Calculated properties

1. Te3Se in C2: HSE06, with r2SCAN's spin-orbit correction computed band gap in the photodiode 0.66 eV
2. MoBO3 in P6322: r2SCAN+U largest atomic moment 1.82 μB, magnetisation 0.00 T, lead of parallel spins over the best other order -5 meV per magnetic atom
3. orthorhombic Li2GeSiO2N2 in Pmn21: a calculation of effective masses (r2SCAN on HSE06's structure, without spin-orbit coupling) density-of-states mass of the electrons 0.44 mₑ, density-of-states mass of the holes 3.74 mₑ, mean hole mass 1.34 mₑ, electrons' least distance to the next band, among the states near their edge 1.41 eV, electron mass in the lightest direction 0.35 mₑ, electron mass in the heaviest direction 0.53 mₑ
4. Bi5In2O12 in C2/m: r2SCAN meta-GGA spin polarisation of the current, negative for the minority spin 0.00 %, lowest plasma frequency of any direction 0.38 eV, highest plasma frequency of any direction 2.14 eV, resistivity times mean free path 50.0 10⁻¹⁶ Ω m², resistivity times mean free path, along the best axis 21.2 10⁻¹⁶ Ω m², resistivity times mean free path, along the worst axis 453.6 10⁻¹⁶ Ω m²
5. tetragonal La2SnO in P4/nmm: r2SCAN+rVV10 formation energy -2.12 eV per atom
6. triclinic Ga2GeO5 in P-1: r2SCAN meta-GGA shear modulus 85 GPa, Young's modulus 217 GPa
7. trigonal Pd3Bi5Te in P3m1: r2SCAN with the coupling to phonons Sommerfeld coefficient γ in r2SCAN 14.03 mJ/(mol K²)
8. Na4Mg2CrSiO8 in P1: r2SCAN+U shear modulus 33 GPa, Young's modulus 86 GPa
9. MgZrIrGa in P-3, (11-22) surface: r2SCAN meta-GGA surface energy 1.40 J/m²
10. trigonal MgBeMn2Ga3AlMo3O16 in P3m1, temperature: 300: r2SCAN meta-GGA (remark: without scattering by spins) lattice thermal conductivity in its best direction at 300 K by the Boltzmann equation in r2SCAN 12.14 W/(m K), mean lattice thermal conductivity with one isotope of each element at 300 K by the Boltzmann equation in r2SCAN 11.10 W/(m K), lattice thermal conductivity along a at 300 K by the Boltzmann equation in r2SCAN 12.14 W/(m K), lattice thermal conductivity along b at 300 K by the Boltzmann equation in r2SCAN 12.14 W/(m K), lattice thermal conductivity along c at 300 K by the Boltzmann equation in r2SCAN 8.65 W/(m K)
11. TaB in Pnma: r2SCAN meta-GGA formation energy -0.88 eV per atom
12. CaDy14SnS24 in R3: r2SCAN meta-GGA density 5.29 g/cm³